{"formula": "substitutional C at the N site in an amorphous Al2O3 stack between TiN(001) electrodes with 5.2 extra O/nm²", "case": "electrode plane in contact with the oxide, interface 1, first shell of 5 Ti, defect coverage 8.6×10¹³ cm⁻²", "xc": "LAK", "remark": "one site in one model", "QTAIM atomic charge of C [e]": -1.85}